DFT results

With HISS, we obtain for the (111) surface of La6In2N (space group Fm-3m) (17.5 Å film) a work function of 3.08 eV.

With mTASK, we obtain for a neutral Se-on-S antisite (site 3 of 3) in Pb8S7Se (space group Cmmm) (32-atom cell) a calculated maximum bandgap in the neighbourhood of the Fermi energy of 1.339 eV and a calculated HOMO-LUMO gap of 1.339 eV.

Calculations on IrPd3 (space group I4/mmm) with HSE yield a calculated energy gap of 0.00 eV.

With r²SCAN, we obtain for the neutral point defect Va_S (site 3 of 3) in Ba6S5Te (space group C2/m, no. 12) (36-atom cell) (remark: doubtful: the moment doesn't fit the electron count, so bands are partly filled on this k-mesh) a net μ_spin per cell of 0.946 μB and a largest local magnetic moment (spin contribution) of 0.030 μB.

With DD-RSH-CAM, we obtain for the point defect Sb_As (site 4 of 4) in Ga6InAs7 (space group I-4m2, no. 119) (1 in 35) a calculated maximum bandgap in the neighbourhood of the Fermi energy of 1.112 eV and a calculated HOMO-LUMO gap of 1.112 eV.

With GGA-PBEsol, we obtain for IrLa2Ge3 (space group Fmmm, no. 69) an electronic DOS in a window of about ±0.4 eV centered on the Fermi energy of 0.475 states/eV per atom.

Calculations on Ag4CaSr3 (space group P4/mmm, no. 123) with r²SCAN yield a cell parameter a of 5.468 angstrom and a cell length c of 7.628 angstrom.

With vdW-DF2, we obtain for Al2TiCl8 (space group C2/c, no. 15) a largest local magnetic moment (spin contribution) of 1.787 μB.

Calculations on ScGeSb3Te7 (space group P3m1, no. 156) with SCAN0 yield a calculated maximum bandgap in the neighbourhood of the Fermi energy of 1.217 eV and a calculated HOMO-LUMO gap of 1.217 eV.

Calculations on a neutral O vacancy (site 2 of 3) in Pb2HfNbO6 (space group I4mm) (30-atom cell) with r²SCAN yield an electronic DOS in a window of about ±0.4 eV centered on the Fermi energy of 0.337 states/eV per atom.

With r²SCAN, we obtain for the neutral point defect In_Sc in InSc2YN4 (space group Cmmm, no. 65) (32-atom cell, from the pure elements) a formation energy of 4.30 eV.

With PET-MAD-S 1.6 (machine-learned potential), we obtain for the neutral point defect H_i in Pd2Sc2Ge3 (space group P21/m, no. 11) (28-atom cell, from the pure elements) a formation energy of 0.53 eV.

With MACE-MPA-0 (machine-learned potential), we obtain for the (11-20) surface of Cs2NaMnH6 (space group P-3m1) (6.2 Å film) a specific surface energy of 0.19 J/m^2.

With rev-vdW-DF2, we obtain for the point defect In_Ta in TaAs (space group I41md, no. 109) (1 in 18) (remark: doubtful: it includes the strain energy of another functional's geometry) a substitutional energy of 3.38 eV.

Calculations on W5V3 (space group P4/mmm, no. 123) with r²SCAN yield a cell parameter a of 3.096 angstrom and a cell length c of 12.35 angstrom.

With r²SCAN, we obtain for the point defect Cu_Au in AuGeAs2 (space group I-42d, no. 122) (1 in 8) a cell parameter a of 5.807 angstrom, a cell length c of 11.10 angstrom, an avg. dopant–NN distance (4 neighbors) of 2.378 angstrom and a volumetric strain based on volume per atom of -1.340 %.